crystal & space group & system & method & remark & E$_{form}$ [eV atom⁻¹] & measured \\
\hline
hexagonal InAu$_{2}$Bi & P$\bar{6}$m2 & - & GGA-PBEsol & - & -0.14 & - \\
monoclinic W$_{4}$NbMoC$_{6}$ & Cm & - & r²SCAN & - & -0.22 & - \\
corundum-type indium oxide & R$\bar{3}$c & - & GGA-PBE & doubtful: it includes the strain energy of another functional's geometry & -1.52 & formation enthalpy -925.92 kJ/mol (α, 298 K) \\
trigonal Cu$_{6}$TeS$_{2}$Se$_{3}$ & P3m1 & - & GGA-PBEsol & - & -0.10 & - \\
Td-tungsten ditelluride & - & sheet, 1 layer & SevenNet-l3i5 (machine-learned potential) & doubtful: it includes the strain energy of another functional's geometry & -0.13 & - \\
HfTiSi2 & P21/m & - & revPBE & doubtful: it includes the strain energy of another functional's geometry & -0.75 & - \\
orthorhombic Sc$_{2}$AlInN$_{4}$ & Cmmm & - & optB88-vdW & - & -1.54 & - \\
hexagonal rubidium graphite & P6/mmm & - & PW91 & doubtful: it includes the strain energy of another functional's geometry & -0.04 & RbC8 (Fddd): formation enthalpy -47.8 kJ/mol \\
akimotoite (MgSiO3) & R-3 & - & GGA-PBE & - & -2.65 & formation enthalpy -1486.6 kJ/mol (ilmenite, 298.15 K) \\
In4Te2SeS & Cm & - & PET-MAD-S 1.6+D3(BJ) (machine-learned potential) & - & -0.56 & - \\
L12 LaPd3 & Pm-3m & - & GGA-PBEsol & - & -0.77 & - \\
rhombohedral ScAlIn$_{2}$O$_{6}$ & R3 & - & MACE-MPA-0+D3(BJ) (machine-learned potential) & - & -2.61 & - \\